A15 trichromium silicide by anisotropic Eliashberg theory in PBEsol → superconducting critical temperature T$_c$ (anisotropic Migdal–Eliashberg) 0.2 K